Crystal; System; Functional; Remark; net Ru atom uptake per ALD cycle at 100 °C [atoms/nm²]; net Ru atom uptake per ALD cycle at 200 °C [atoms/nm²]
thermal ALD of Ru on Ru(0001) from Ru(CH2CHCHCH2)(PhEt), then CH3CH2I, then H2; doses: 10 Pa for 2 s then 100 Pa for 10 s then 100 Pa for 10 s, with 5 s purges, PhEt: ethylbenzene; a mean-field microkinetic model on r2SCAN+rVV10//rev-vdW-DF2 (worse than guessing on published processes); "this model missed its lab check; the precursor already loosens a ligand as it lands; the model has no sink for the precursor's carbon, so any that stays limits growth; no growth of Ru, with solid C favoured; that may be false, as this functional puts deposition too far uphill"; 0.00; 0.00